Calculated properties

DFT (LDA) predicts that a two-dimensional crystal of α-tin(II) oxide (P4/nmm) (2L) has an energy of cleavage of 0.58 J/m^2. DFT-HSE06 gives a neutral sulfur antisite on the zirconium site in a sheet of zirconium disulphide (36-atom simulation cell, biaxially strained in-plane by -0.75%) a calculated widest band gap in the vicinity of the Fermi level of 2.063 eV and a calculated HOMO-LUMO energy gap ΔEHL of 2.063 eV. DFT-PBE predicts that monoclinic CoIrNiRuSi8 (P2/m) has a D_calc of 6.181 g/cm³, an average nearest-neighbour interatomic distance of 2.353 Å, a unit cell dimension a of 6.886 Å, a unit-cell edge length b of 3.870 Å, a lattice constant c of 6.905 Å and an angle β between the conventional lattice vectors a and c of 111.9 °. DFT (LDA) gives a two-dimensional crystal of monoclinic O3Pb2Sn (P2_1/m) (1-layer-thick film) an energy of cleavage of 0.44 J/m^2.